Computed values

According to rev-vdW-DF2, adsorbed NH2NH on Mo(321) with preadsorbed CO at 9.0 per nm² (cell cross-section 1.11 nm^2) (remark: this method missed its lab check on clean surfaces; the layer rearranges into a higher form than its reference, and a lower one may exist; the layer has a lower arrangement that the search missed; the search may have missed a lower arrangement of the layer) has a formation energy (against NH3(g) and H2(g)) of -0.38 eV and a change in adsorption energy from the clean surface (positive if weaker) of -0.04 eV. At the r²SCAN level, interstitial H near the interface of pseudomorphic Al0.5Ga0.5N on GaN(0001) (5.1 Å into the GaN from interface 2, the N face, (000-1), of GaN against Al0.5Ga0.5N, bonded to 1 N at charge +1, bonded to 3 Ga at charge -1, Fermi level at the VBM of GaN, against H2 molecules) (remark: one site in one model; not checked against measurements) shows a formation energy (charge 0) of 2.93 eV and a formation energy (charge -1) of 4.41 eV.